DFT results

DFT (PBEsol) predicts that a (110)-oriented slab of Rh₅CoAl₄ (about 8 Å thick) has a WF of 4.85 eV.

DFT (r2SCAN) predicts that Ti₂Ru₃Ni₂Al₃ [P4mm] has an a-axis length of 3.026 angstrom, a lattice parameter c of 14.49 angstrom, a theoretical density of 7.474 g cm⁻³, an average nearest-neighbor distance ⟨dNN⟩ of 2.564 angstrom and a minimum nearest-neighbour distance of 2.533 angstrom.

DFT (PBEsol) gives Al₃As₂Sb [P6₃mc] a direction-averaged hole mass mh (harmonic mean) of 0.248 m_e, a Voigt–Reuss–Hill shear modulus of 33.94 GPa, a Young's modulus (Voigt–Reuss–Hill average) of 86.58 GPa, a c11 of 113.6 GPa and a c12 of 43.65 GPa.

DFT (r2SCAN) predicts that Ti₄Cu₂O [Fd3̄m] has a mean density of states in a window of roughly ±0.4 eV centred on EF of 0.625 states/eV per atom, a spin polarization near the Fermi level of -21.11 % and a largest local spin magnetic moment μ_spin of 0.419 μ_B.

DFT (PBEsol) predicts that a (010) slab of TlHfS₂F [P2₁/m] (3.6 Å film) has a surface formation energy of 0.39 J/m^2.

DFT (PBEsol) predicts that TaWGe₂Si₂ [P4/mmm] has a wavenumber of the lowest-lying optical phonon at the Brillouin zone centre (negative if imaginary) of 128.1 cm⁻¹.

v2-sregTM predicts that a (010) slab of NbTi₅C₆ [C2/m] (4.6 Å film) has a calculated band gap of 0.00 eV.

DFT (r2SCAN) predicts that a neutral V vacancy (site 1 of 3) in MoV3Se8 [Pm] (24-atom cell, from the pure elements) (remark: doubtful: it includes the strain energy of another functional's geometry) has an E_form of 4.26 eV.

hybrid DFT (HSE06) gives a (010) slab of Hg₂Zn₃S₄Se [Cm] (7.9 Å film) a VBM depth below vacuum of 6.44 eV.

EAM (force field) predicts that FeCo₇ [P6̄m2] has a bulk modulus K of 180 GPa.

DFT (LDA) predicts that the P_C defect (next to 3 Ti and 3 Zr) in Zr₂Ti₂VC₅ [R3̄m] (1 in 20) has a mean density of states in a window of roughly ±0.4 eV centred on EF of 0.284 states/eV per atom.

DFT (PBEsol) predicts that a (100) slab of BaGa [I4/mmm] (7.3 Å film) has a WF of 3.00 eV.

MACE-MPA-0 (machine-learned potential) gives Mo₃RuCo₂Si₃ [P3m1] a bulk modulus K of 170 GPa.

r2SCAN+D4 gives AuAlS₂ [P2/c] an average volume per atom of 18.6 Å^3/atom.

DFT (r2SCAN) predicts that Zr substituting for In in chalcopyrite AgInS2 [I-42d] (25% Zr) has an a-axis length of 5.854 angstrom, a lattice parameter c of 11.60 angstrom, an average distance from the dopant site to its 4 nearest neighbors of 2.459 angstrom and a lattice volume change on a per-atom basis of 0.893 %.

PET-OMat-S (machine-learned potential) gives the Ga_Hg defect in CdHgSTe [I2₁2₁2₁] (1 in 8) a substitution energy of -0.54 eV.

r2SCAN0 gives Li₂SiF₆ [P321] a calculated band gap of 12.25 eV.

DFT (r2SCAN) predicts that the neutral Cᵢ defect in Ti₄Ir₃ [P6₃/m] (28-atom cell, Ti-rich) has an E_form of -1.26 eV.

DFT (PBEsol) predicts that Ir₂Cu₃ [R3̄m] has a calculated band gap of 0.00 eV.

r2SCAN+rVV10 gives As substituting for Se (3-fold site) in In2ZrSe3 [P21/m] (1 in 12) a substitution energy of 1.26 eV.

DFT (r2SCAN) predicts that Ti₂WCo₉ [R3m] has an a-axis length of 5.028 angstrom and a lattice parameter c of 18.34 angstrom.

hybrid DFT (HSE06) predicts that a neutral Ni vacancy in MgRh2NiN [P4/mmm] (30-atom cell) has a mean density of states in a window of roughly ±0.4 eV centred on EF of 0.415 states/eV per atom.

DFT (r2SCAN) predicts that the neutral Va_Ag defect (next to 6 Al and 3 Zr) in ZrAgAl [P31m] (27-atom cell) has a mean density of states in a window of roughly ±0.4 eV centred on EF of 0.533 states/eV per atom.

DFT (r2SCAN) gives the Ga_Fe defect in YFe₂O₄ [P2/m] (1 in 8) an a-axis length of 5.985 angstrom, a b-axis lattice constant of 3.493 angstrom, a lattice parameter c of 8.534 angstrom, an average distance from the dopant site to its 5 nearest neighbors of 1.947 angstrom and a lattice volume change on a per-atom basis of 0.041 %.

DFT (r2SCAN) predicts that Zr₅Ti₃Se₈ [Cm] has an average bond length from Ti to its 8 closest atoms of 2.807 angstrom and an average bond length from Zr to its 8 closest atoms of 2.836 angstrom.

DFT (r2SCAN) predicts that TaMo₁₅ [Pm3̄m] has an a-axis length of 6.317 angstrom.

rMS-RPBEl predicts that the (100) surface of CaCo2B2N [I4/mmm] (6.9 Å film) (remark: doubtful) has a spin polarization near the Fermi level of -19.26 %.

OFR2 predicts that a (001)-oriented slab of VPd (about 12 Å thick, with Ni for the outermost Pd) has a mean density of states in a window of roughly ±0.2 eV centred on EF of 1.279 states/eV per atom.

hybrid DFT (HSE06) gives the (110) surface of Sc5CuZn4 [P4/mmm] (9.3 Å film) a calculated band gap of 0.00 eV.

DFT (PBEsol) gives the neutral Cuᵢ defect in CaY₂Cu₆ [P6/mmm] (27-atom cell) a mean density of states in a window of roughly ±0.4 eV centred on EF of 0.571 states/eV per atom.

BEEF-vdW predicts that the Sb_Se defect in KNa₄CuO₂Se [P4/mmm] (1 in 4) has a calculated largest eigenvalue gap in the neighborhood of the Fermi level of 0.874 eV and a calculated ε(lowest unoccupied) − ε(highest occupied) of 0.000 eV.

DFT (LDA) predicts that the Tl_Al defect in Ca₂Ni₃AlSi₄ [P4̄m2] (1 in 4) has a mean density of states in a window of roughly ±0.4 eV centred on EF of 0.404 states/eV per atom.